We ran RPBE on B diffusion along the Ru(0001)/N-terminated TiN(111) coincidence interface (16:13 coincidence cell, rotation angle 13.9°, TiN strained by 0.3% and 0.3%) (remark: the same calculation in r2SCAN missed its lab check; an idealized interface) and found that its segregation energy referenced to the solute's lowest-energy site in bulk Ru (negative values favor segregation) is -0.72 eV.

When N diffusion along the coincidence interface of Ru(0001) with Ti(0001) (surface cell ratio 16:13, misorientation 13.9°, Ti strain ε1 = 2.2%, ε2 = 2.2%) is calculated with RPBE (remark: the same calculation in r2SCAN missed its lab check; an idealized interface; the defect probably lies lower away from the interface), the segregation energy referenced to the solute's lowest-energy site in bulk Ru (negative values favor segregation) is -3.58 eV.